| formula | space group | method | formation energy [eV atom⁻¹] |
|---|---|---|---|
| orthorhombic HgZn4S4Se | Imm2 | r2SCAN | -0.80 |
| orthorhombic Sr2AuNi2 | Immm | BEEF-vdW | -0.29 |
| trigonal Hf3S5Te | P3m1 | rVV10 | -1.53 |
| Ge6Se2Te3S | C2 | PBEsol | -0.15 |